First-principles data

Within r2SCAN on HSE06 geometries, Ru on Ti's site in rutile TiO2 [P42/mnm] (charge -1, spin 1/2, about D2h symmetry, nucleus: Ru with 6 O at 2.00 to 2.05 Å, part of the defect and with the most spin) (remark: not checked against measurements) is found to have a ¹⁰¹Ru NQCC (eQV_zz/h) of -119 MHz.